First-principles data

ZnSnN2 (space group Pca21) by DFT (LDA) → ΔE relative to the Pna21 configuration 78.20 meV atom⁻¹
LiGaS2 (space group Cm) by DFT-PBEsol → ΔE relative to the Pna21 configuration 125.5 meV atom⁻¹
zinc germanium dinitride (ZnGeN2) (space group Pmc21) by PW91 → ΔE relative to the Pna21 configuration 25.30 meV atom⁻¹